Compound & Case & Theory & Remark & Result \\
\hline
fluorinated monoclinic HfO2(-111) with 18.3 × 10¹⁴ F atoms/cm² & one impact of a neutral 50 eV Ne atom, incidence along the surface normal, impact parameter 1.14 Å with respect to F at height 1.0 Å and 1.30 Å with respect to Hf at depth 0.5 Å, surface temperature 0 K, depth counted downward from the top host atom & r²SCAN molecular dynamics & one trajectory, not a mean & slab kinetic energy at 0.6 fs 0.00 eV; slab kinetic energy at 3.6 fs 0.00 eV; slab kinetic energy at 6.6 fs 0.03 eV; slab kinetic energy at 9.7 fs 1.38 eV; slab kinetic energy at 13.1 fs 6.53 eV; slab kinetic energy at 16.5 fs 7.29 eV \\
a-GeO2 & reaction Ge-O + HBr → Ge-Br + H-O of one molecule with one Ge-O bond, mean of representative bonds, n = 3 & r²SCAN+rVV10 & barely checked against measurements; a learned potential made the glass; probably about 0.2 eV too low, to judge by coupled cluster on molecules; at some sites the attacked bond doesn't fully break; at some sites a higher saddle may lie on the way & ETS (vs. free gas + empty glass) 0.55 eV; activation barrier ΔE‡ referenced to the molecule's most stable precursor state at the bond 0.88 eV \\